First-principles data

Calculations on IrRhSc2 (P4/mmm) with r2SCAN yield a Sc 3d partial density of states at the Fermi level per eV per Sc atom of 0.15, a Rh 4d partial density of states at the Fermi level per eV per Rh atom of 0.32 and an Ir 5d partial density of states at the Fermi level per eV per Ir atom of 0.18.
With r2SCAN, we obtain for Rh3LaSb (Imma) a La 5d partial density of states at the Fermi level per eV per La atom of 0.19, a La 4f partial density of states at the Fermi level per eV per La atom of 0.035, a Rh 4d partial density of states at the Fermi level per eV per Rh atom of 0.54, a Sb 5s partial density of states at the Fermi level per eV per Sb atom of 0.022 and a Sb 5p partial density of states at the Fermi level per eV per Sb atom of 0.22.
With r2SCAN, we obtain for AgRuY2 (P4/mmm) an Y 4d partial density of states at the Fermi level per eV per Y atom of 0.53, a Ru 4d partial density of states at the Fermi level per eV per Ru atom of 0.41 and an Ag 4d partial density of states at the Fermi level per eV per Ag atom of 0.061.
Calculations on Ni5Sc9Ge8 (Immm) with r2SCAN yield a Sc 3d partial density of states at the Fermi level per eV per Sc atom of 0.66, a Ni 3d partial density of states at the Fermi level per eV per Ni atom of 0.37, a Ge 4s partial density of states at the Fermi level per eV per Ge atom of 0.012 and a Ge 4p partial density of states at the Fermi level per eV per Ge atom of 0.17.